HSE06 predicts that the (101) facet of vanadium molybdenum oxide V2MoO6 (No. 136) (slab thickness = 8.1 Å) has a computed electronic band gap of 0.42 eV. r²SCAN predicts that YHOSe(100) surface (No. 11) (slab thickness = 20.6 Å) has a computed lowest direct band-gap energy E_dir of 2.982 eV. HSE12s predicts that the niobium germanide Nb10Ge7 (No. 162) has a computed electronic band gap of 0.00 eV. PBEsol gives Ir5Rh intermetallic (No. 38) a mean density of states in a window of roughly ±0.2 eV centred on EF of 1.213 states/eV per atom. r²SCAN+SOC gives the (11-20) facet of scandium indium sulfide Sc2In2S (No. 166) (slab thickness = 8.7 Å) a vacuum work function of 3.13 eV. HSE06+D3(BJ) predicts that a Zn_Au center (6-fold site) in Au2BrI (No. 67) (1-in-16 replacement) (remark: doubtful: it relaxed to a cell whose proportions differ from the given one's by over 8%) has a computed largest spacing between adjacent energy levels near the Fermi level of 1.287 eV and a computed ε(lowest unoccupied) − ε(highest occupied) of 0.000 eV. r²SCAN gives the strontium copper phosphide SrCuP (No. 187) a cell parameter a of 4.072 angstrom, a c-axis lattice parameter of 4.338 angstrom, a density of 4.856 g/cm^3, a mean NN distance of 2.633 angstrom and a minimum nearest-neighbour distance of 2.351 angstrom. HSE06 predicts that the (010) surface of Sc2Te3 (C2/m) (6.1 Å film) has an E_vac − E_CBM of 3.83 eV. vdW-DF3-opt2 predicts that the (110) facet of iridium gallium germanide IrGaGe2 (No. 63) (slab thickness = 10.7 Å) has a vacuum work function of 4.65 eV. r²SCAN gives BaSr3Si8 (P-3m1) a mean density of states in a window of roughly ±0.4 eV centred on EF of 0.197 states/eV per atom, an isotropic shear modulus μ (Hill approximation) of 42.56 GPa, a VRH-averaged elastic modulus E of 103.3 GPa, a single-crystal elastic constant C11 of 138.5 GPa, a single-crystal elastic constant C12 of 38.81 GPa and a single-crystal elastic constant C13 of 29.46 GPa. HSE06 predicts that NbRhPtZn intermetallic (No. 119) has a mean density of states in a window of roughly ±0.4 eV centred on EF of 0.289 states/eV per atom. TM predicts that B2PSb(11-20) surface (No. 160) (slab thickness = 3.5 Å) (remark: doubtful: it includes the strain energy of another functional's geometry) has a specific surface energy of 0.98 J/m^2. PBEsol+U predicts that a Cl_O center (site 2 of 4) in strontium calcium uranium oxide SrCaU2O8 (No. 10) (1-in-16 replacement) has a total spin magnetic moment of the cell of 1 μ_B and a largest atomic spin magnetic moment of 0.454 μ_B. TM gives the vanadium zirconium chromium nitride V2ZrCrN4 (No. 47) a magnetic moment of 0.63 μ_B/atom. HSE06 gives a Hf_Ta center (site 2 of 3) in TiTa3Mo4 intermetallic (No. 123) (1-in-12 replacement) a substitutional energy of 0.89 eV. PBEsol gives substitutional vanadium on the Cr site in magnesium cobalt chromium sulfide MgCoCrS4 (No. 74) (1-in-4 replacement) a substitutional energy of -0.21 eV.